* SmKS2 in R-3m, T = 600 K: r²SCAN+rVV10 κ-weighted median phonon group velocity for transport along the most conductive direction 1.8 km s⁻¹, median τ_ph (heat carriers, highest-κ direction) 4.4 ps
* VP2O7 in C2/c, T = 300 K: r²SCAN+U phonon thermal conductivity 7.4 W/m·K, κ_L (isotopically pure) 7.4 W/m·K, κ_ph with boundary scattering for 100 nm grains 5.0 W/m·K, lattice component of thermal diffusivity 3.4 mm²/s, isochoric heat capacity Cv 2.14 MJ/(m³ K), C_v-weighted anharmonic phonon linewidth as % of frequency 1.3
* Sb2AsS2 in C2/m, n-type carriers: HSE06+SOC Seebeck coefficient α for a doping density of 1e+18/cm³ at room temperature -382 μV/K, Seebeck coefficient α for a doping density of 1e+19/cm³ at room temperature -196 μV/K, Seebeck coefficient α for a doping density of 1e+20/cm³ at room temperature -66 μV/K, Seebeck coefficient α for a doping density of 1e+21/cm³ at room temperature -39 μV/K
* Bi2MgBa2 in Cmc2_1: HSE06+SOC S_undoped(300 K) -382 μV/K, S_undoped(600 K) -177 μV/K, S_undoped(900 K) -102 μV/K
* Ca4NF5 in Immm: DFT (r2SCAN) mean vibrational wavenumber of the Ca sublattice 230 cm^-1, mean vibrational wavenumber of the N sublattice 413 cm^-1, mean vibrational wavenumber of the F sublattice 251 cm^-1
* SrGa2P4O14 in P-1, T = 300 K: DFT (r2SCAN) wavenumber below which modes carry 50% of the heat in a polycrystal with 100 nm grains 98 cm^-1, wavenumber below which modes carry 90% of the heat in a polycrystal with 100 nm grains 264 cm^-1
* Rh3LuC in Pm-3m, n-type carriers: HSE06+SOC Seebeck coefficient α for a doping density of 1e+18/cm³ at 900 K 8 μV/K, Seebeck coefficient α for a doping density of 1e+19/cm³ at 900 K 7 μV/K, Seebeck coefficient α for a doping density of 1e+20/cm³ at 900 K -1 μV/K, Seebeck coefficient α for a doping density of 1e+21/cm³ at 900 K -41 μV/K
* BeZn3S4 in R3m, T = 600 K: DFT (r2SCAN) phonon thermal conductivity 7.9 W/m·K, κ_L (isotopically pure) 8.1 W/m·K, κ_ph with boundary scattering for 100 nm grains 4.8 W/m·K, lattice component of thermal diffusivity 3.6 mm²/s, isochoric heat capacity Cv 2.18 MJ/(m³ K), C_v-weighted anharmonic phonon linewidth as % of frequency 2.8